Computed values

crystal  symmetry  method  lattice constant a [Å]  density [g/cm³]  mean distance to the nearest neighbour [Å]  shortest distance from Ta to its first shell of neighbours [Å]  longest distance from Ta to its first shell of neighbours [Å]
barium aluminum tantalate (Ba2AlTaO6)  No. 225  r²SCAN  7.975  7.577  2.147  2.013  2.013